Computed values

Crystal & Symmetry & Theory & Elastic shear modulus [GPa] & Young's modulus of elasticity [GPa] \\
\hline
Ti$_5$O$_9$ & No. 8 & r2SCAN meta-GGA & 68 & 181 \\